Simulation summary

Substitutional indium on the molybdenum site (In_Mo) (next to 2 S and 4 Se) in orthorhombic Mo2 S3 Se1 (Imm2, orthorhombic) (1-in-8 replacement) was studied in r2SCAN+rVV10, where its calculated gap between filled and empty levels equals 0.000 eV.

monoclinic O4 Si1 Sn1 (P2_1, monoclinic) was studied in DFT-PBE (remark: without LO-TO splitting), where its highest zone-center phonon frequency equals 1086 cm⁻¹.

Within DFT-PBE, a (0 0 1) slab of B20 nickel monosilicide (4.5 Å slab) is found to have a work function of 4.7 eV. Experimentally, NiSi (Pnma) has a work function of 4.7 eV.

Within DFT-r2SCAN, a (100) film of KAlF4 (about 7 Å thick (on the ordered crystal's own axes)) is found to have an electron affinity of 2.0 eV.

Within DFT-PBE, W substituting for Ta in TaNb2N3 (P-6m2) (1 in 4) (remark: doubtful: it includes the strain energy of another functional's geometry) is found to have a substitution energy of 1.6 eV.

Pb3ZrTiSnO9 (Pm) was studied in LAK (remark: doubtful: it includes the strain energy of another functional's geometry), where its energy of mixing from Pb3ZrTi2O9 and Pb3ZrSn2O9 in the Pm structure equals 0.568 meV/atom.

A (1 0 0) slab of tetragonal La1 Ru2 Si2 (I4/mmm, tetragonal) (8.4 Å slab) was studied in PET-MAD-S 1.6 (machine-learned potential), where its surface energy equals 2.0 J/m².

The (111) surface of L12 TiCo3 (Pm-3m) (6.1 Å film) was studied in DFT-PBEsol, where its work function equals 4.9 eV.

Within MACE-MPA-0 (machine-learned potential), hexagonal YTe (yttrium monotelluride) (P6_3/mmc, hexagonal) is found to have a formation energy of -1.4 eV per atom.

monoclinic Al4 As2 Ga2 P1 Sb3 (Pm, monoclinic) was studied in PET-OMat-S (machine-learned potential), where its formation energy equals -0.3 eV per atom.

Substitutional nitrogen on the carbon site (N_C) in Hf2CSn MAX phase (N doping level: 12.5%) was studied in rSCAN, where its density of states within about 0.4 eV of the Fermi level equals 0.335 states/eV per atom.

In3Al3SbP2As3 (P31m) was studied in PET-OMat-S+D3(BJ) (machine-learned potential), where its longitudinal speed of sound in a polycrystal equals 4.792 km/s, its transverse speed of sound in a polycrystal equals 2.598 km/s and its elastic Debye temperature equals 293.4 K.

W3S5Se (Cm) was studied in PBE+D3(BJ), where its lattice constant a equals 16.50 Å, its lattice constant b equals 3.177 Å, its lattice constant c equals 6.371 Å, its density equals 8.210 g/cm³, its mean distance to the nearest neighbour equals 2.420 Å and its β of the conventional cell equals 106.6 °.

Within PET-OMat-S (machine-learned potential), substitutional rhenium on the niobium site (Re_Nb) (site 2 of 3) in orthorhombic Nb3 W1 (Pmmm, orthorhombic) (-0.8% biaxial strain in the (100) plane (cubic {110}), 1 in 24 substituted) is found to have a substitution energy of -0.8 eV.

A neutral O vacancy (site 7 of 8) in Hf3ZrO8 (P1) (24-atom cell, from the pure elements) was studied in revPBE (remark: doubtful: it includes the strain energy of another functional's geometry), where its formation energy equals 6.1 eV.

A (11-20) slab of layered LiMoO2 (R-3m, rhombohedral) (8.3 Å slab) was studied in DFT-PBEsol, where its work function equals 3.3 eV.

trigonal Pd3 Pt1 Te4 (P-3m1, trigonal) was studied in DFT-PBE, where its density of states within about 0.2 eV of the Fermi level equals 0.499 states/eV per atom.

tetragonal Al1 C2 In1 Ti6 (P4/mmm, tetragonal) was studied in DFT-r2SCAN, where its density of states within about 0.4 eV of the Fermi level equals 0.642 states/eV per atom.

Within optB86b-vdW, a free-standing 2D crystal of Nb2 S1 Se3 (remark: doubtful) is found to have a work function of 5.8 eV.

SiGe3N4O2 (P1) was studied in DFT-PBE, where its energy of mixing from Si2N2O and Ge2N2O in the Cmc21 structure equals 2.300 meV/atom.

A neutral nitrogen-on-phosphorus antisite defect (N_P) (site 2 of 3) in trigonal Ga2 N1 P1 (P3m1, trigonal) (36-atom supercell, elemental reference states) was studied in revPBE+D3(BJ) (remark: doubtful: it includes the strain energy of another functional's geometry), where its formation energy equals -1.1 eV.

Within PBE+D3(BJ), substitutional phosphorus on the selenium site (P_Se) (site 4 of 4) in trigonal Mo3 S4 Se4 W1 (P3m1, trigonal) (P doping level: 25%) (remark: doubtful) is found to have a net spin moment of the cell of 0.089 μB and a largest spin moment on one atom of 0.031 μB.

Within rVV10, substitutional bismuth on the selenium site (Bi_Se) (next to 3 Mo) in trigonal Mo1 S2 Se2 Ta1 (P3m1, trigonal) (1-in-8 replacement) is found to have a density of states within about 0.4 eV of the Fermi level of 0.527 states/eV per atom.

Within PBE+D3(BJ), substitutional arsenic on the selenium site (As_Se) in trigonal S4 Se2 Sn3 (P-3m1, trigonal) (1-in-8 replacement) is found to have a lattice constant a of 3.708 Å, a lattice constant c of 17.89 Å, a mean distance from the doped site to its 3 nearest neighbours of 2.714 Å and a change in volume per atom of -0.148 %.